Computed values

* W(110) (clean surface), SiH3(NSi2H6) adsorbed on a full inhibitor layer of aniline (bound by aniline → C6H6N* + ½ H2; 2.7 per nm²), less one molecule per cell,, 1.48 nm² slab cell, gas phase at 10 Pa: transition-state theory on rev-vdW-DF2//r2SCAN+rVV10 (remark: not checked against measurements; with estimated vibrations) common logarithm of the fraction of sites occupied by the intact molecule at equilibrium at 250 °C, disregarding reactions 0.0